Crystal & Case & Theory & Average distance between the defect Li and its 4 neighbouring As atoms in a supercell of 64 lattice sites sampled at a single k-point [Å] & Average distance between the defect Mg and its 4 neighbouring As atoms in a supercell of 64 lattice sites sampled at a single k-point [Å] \\
\hline
ZB AsGa & Mg incorporated on the Ga sublattice neighboring the Li interstitial (Mg$_{Ga}$–Li$_{i}$), charge state 0, C_2v symmetry & RPBE at r2SCAN's lattice & 2.503 & 2.532 \\